Calculations on Mg2PN3 (Cmc21) (-2.4% biaxial strain in the (100) plane) with HSE yield a calculated smallest direct gap of 5.857 eV, a hole mass (harmonic mean over directions) of 1.075 m_e, an energy relative to the unstrained cell of 11.95 meV/atom and a mean in-plane stress, positive in tension of -7.309 GPa.
Calculations on MnCaF6 (P312, No. 149) with rSCAN (remark: doubtful: it includes the strain energy of another functional's geometry) yield an energy relative to the R-3 structure of 5.58 meV/atom.